Computed values

trigonal ScInPbCl6 (space group P312)
functional: DFT (PBEsol)
calculated band gap E_g: 2.81 eV

L10 FePt (space group P4/mmm), at p = 6 GPa
functional: DFT (r2SCAN)
calculated band gap E_g: 0.00 eV

LiSnAs (space group P3m1)
functional: DFT (r2SCAN)
calculated band gap E_g: 0.21 eV

tetragonal HfRhPtSi (space group I-4m2)
functional: LDA (VWN)
calculated band gap E_g: 0.00 eV